First-principles data

Within DD-PBE0, interstitial O in loosely packed, low-density amorphous InGaZnO4 (5.24 g/cm³) (at a site where it rests at charge 0 as a peroxide ion, with O bonded to Ga at 1.99 Å, In at 2.21 Å, and O bonded to Zn at 2.07 Å, In at 2.25 Å, Zn at 2.29 Å) (remark: a learned potential made the glass; not checked against measurements, and a related check on crystals missed; one site in one model; includes a lasting rearrangement of the glass) is found to have a (0/2−) CTL below the CBM of 1.64 eV and a (0/2−) CTL above the VBM of 2.10 eV.